Computed values

r2SCAN gives orthorhombic perovskite terbium scandate a Sc–O nearest-neighbor distance of 2.08 angstrom and a Tb–O nearest-neighbor distance of 2.24 angstrom.

r2SCAN gives Y3AsSe2 in Immm an Y–As nearest-neighbor distance of 2.83 angstrom and an Y–Se nearest-neighbor distance of 2.89 angstrom.

r2SCAN+U predicts that MgVSiO₅ in P1 has a Si–O nearest-neighbor distance of 1.62 angstrom, a V–O nearest-neighbor distance of 1.69 angstrom and a Mg–O nearest-neighbor distance of 2.01 angstrom.

r2SCAN gives BaSrAg₂O₄ in I4/mmm an Ag–O nearest-neighbor distance of 2.12 angstrom, a Ba–O nearest-neighbor distance of 2.76 angstrom and a Sr–O nearest-neighbor distance of 2.76 angstrom.

r2SCAN gives Ca2GaSn in P21/m a Ga–Sn nearest-neighbor distance of 2.76 angstrom and a Ca–Ga nearest-neighbor distance of 3.20 angstrom.

r2SCAN+rVV10 gives Rb2CuIrCl6 in P-3m1 an Ir–Cl nearest-neighbor distance of 2.37 angstrom, a Cu–Cl nearest-neighbor distance of 2.50 angstrom and a Rb–Cl nearest-neighbor distance of 3.45 angstrom.

r2SCAN+U gives CaCrF₆ in R-3 a Cr–F nearest-neighbor distance of 1.83 angstrom and a Ca–F nearest-neighbor distance of 2.26 angstrom.

r2SCAN predicts that WFeSi in F-43m has a Fe–Si nearest-neighbor distance of 2.39 angstrom and a W–Fe nearest-neighbor distance of 2.39 angstrom.